Calculated properties

mBEEF predicts that BiMg₂KRbSb (Imm2, no. 44) has an energy relative to the composition-weighted average of RbKMg₂Bi₂ and RbKMg₂Sb₂ in their P4mm forms of 2.564 meV/atom.